Calculated properties

C dangling bond back-bonded to three Si atoms near the interface of SiO2 on the polar faces of 4H-SiC (model 3), 0.7 Å into the 4H-SiC from interface 2, the C face, (000-1), of 4H-SiC against SiO2, total charge 0, reaction: C• + H2 → C-H + H / r2SCAN+rVV10 (remark: one path at one site in one model; the same calculation in HSE06 missed its lab check) / forward barrier: 0.30 eV / reverse barrier: 0.16 eV / reaction energy (final less initial state): 0.13 eV
gaseous AsHI, name: hydridoiodoarsenic / binary-encounter-Bethe (BEB) theory on G0W0 levels//ωB97X-D3(BJ) (remark: not checked against measurements) / electron-impact ionization rate coefficient (Maxwellian electrons, kT = 2 eV): 6.4e-16 m³/s / electron-impact ionization rate coefficient (Maxwellian electrons, kT = 3 eV): 4.4e-15 m³/s / electron-impact ionization rate coefficient (Maxwellian electrons, kT = 5 eV): 2.3e-14 m³/s / electron-impact ionization rate coefficient (Maxwellian electrons, kT = 10 eV): 9.7e-14 m³/s
α-cristobalite SiO2(101) with 4.9 single silanols per nm², band of the O-H stretch of hydrogen-bonded OH bonded to Si (one mode per cell) at the reacting site after the step Hf-O-H* + Ti(OMe)4 → Hf-O-Ti(OMe)3* + MeOH (earlier: HfCl4 binds at O-H and loses Cl as HCl, then H2O replaces the grafted group's Cl with OH, releasing HCl (three times)), 1.6 nm² cell / rev-vdW-DF2 (remark: such values missed their lab check in r2SCAN+rVV10; the product may have lower forms) / harmonic wavenumber: 2964 cm-1
diamond cubic Si (Fd-3m), Al on Si's site next to Pt on Si's site, net spin 1 μB at charge 0 and 0 μB at charge -1 / DFT-HSE06 (remark: the spin is unsure; such barriers missed their lab check, and real ones can be far lower) / Marcus capture barrier (electron capture at charge 0): 0.19 eV / Marcus capture barrier (hole capture at charge -1): 0.33 eV
clean Pd(111), F atom (bonded to 3 Pd of the surface) of reacted NF3 (split into F2N (on Pd) and F (on Pd)), 0.95 nm⁻² coverage / RPBE ΔSCF on r2SCAN+rVV10 geometries (remark: not checked against measurements; other products may be lower) / core-level F 1s binding-energy shift (relative to F bonded to N in gaseous NF3, after adding the adsorbate-free surface's work function): -7.46 eV
amorphous In-Ga oxide (In:Ga = 3:1), O atom (of a hydroxyl; neighbours Ga at 1.99 Å (which has 6 O), In at 2.13 Å (4 O); H at 0.987 Å; 0.99 Å from the defect) at interstitial H (charge -1; as a hydroxyl; nearest metals Ga at 2.7 Å, Ga at 2.7 Å, In at 2.8 Å, In at 2.8 Å and Ga at 3.2 Å) / HSE06 ΔSCF on r2SCAN geometries (remark: a learned potential made the glass; metals trap two of the electrons, and in HSE06 such forms are almost never as stable as charge +1; includes a lasting rearrangement of the glass; without the cell's charged background, about 0.2 eV higher per unit of positive charge) / core-level O 1s binding-energy shift (relative to its element's mean in the defect-free film): 0.27 eV
the gas-phase oxidative addition Co(CH2CHCH2)(CO)2 + CH3OH → CoH(CH2CHCH2)(CH3O)(CO)2 / ωB97X-D3(BJ) / activation entropy at 298 K and 1 bar (from separated reactants, singlet path): -176.8 J/(mol K) / zero-point contribution to the activation enthalpy (from separated reactants, singlet path): -4.7 kJ/mol
bare non-crystalline Al2O3, surface O atom (bonded to H and 2 Al; donating an H bond to O; 1.3 Å below the adsorbate-free surface's top heavy atom) beside reacted acetylacetone (enol) (split into C5H7O2 (on Al) and H (on O)), 0.90 nm⁻² coverage / r2SCAN on r2SCAN+rVV10 geometries (remark: one small patch, and a learned potential made the glass; other products may be lower) / Bader charge of O (ground state): -1.58 e / Bader charge of O (with the core hole, counting its charge): -0.90 e
As vacancy near the interface of Al2O3 on an As-terminated GaAs(001) surface, 9.4 Å into the GaAs from interface 1, the upper As-terminated (001) face of GaAs against Al2O3, at a site bonded to 4 Ga / DFT-HSE06 (remark: one site in one model; this method missed its lab check) / isotropic Ga-69 hyperfine coupling of the atom with the most spin (charge state +2): 218.7 MHz
wurtzite ZnO, substitutional Pb on the Zn site, spin magnetic moments of 0 and 1 μB in charge states +2 and +1, respectively / HISS (remark: this method missed its lab check) / transition level above valence band (+2/+1): 1.65 eV / transition level below conduction band (+2/+1): 1.81 eV
amorphous oxide of In and Ga in the atomic ratio 2:1, O atom (bonded to 3 In; 3.65 Å from the defect) at an O vacancy (charge 0; the missing O was bonded to 2 In and 1 Ga; nearest metals In at 1.7 Å, Ga at 1.9 Å, In at 2.4 Å, In at 3.4 Å and In at 3.4 Å) / LAK on r2SCAN geometries (remark: such values missed their lab check; a learned potential made the glass; it may ionize in a larger cell) / quadrupole coupling C_Q of ¹⁷O: 4.94 MHz
antipolar orthorhombic (Pbca) ZrO2 doped with 12.5 cat.% Eu, charge-compensated by oxygen vacancies on 3.12% of the O sites, fully relaxed, single Zr28Eu4O62 SQS / DFT-PBEsol (remark: not checked against measurements) / shortest edge of the pseudocubic cell: 5.101 Å / middle edge of the pseudocubic cell: 5.145 Å / longest edge of the pseudocubic cell: 5.232 Å